When magnesium metagermanate ilmenite(112̄6) surface is calculated with r²SCAN+rVV10, the surface energy is 1.64 J/m2. When orthorhombic Ca₂In₅Bi (Pbam) is calculated with r2SCAN, the volume is 26.8 Å³/atom.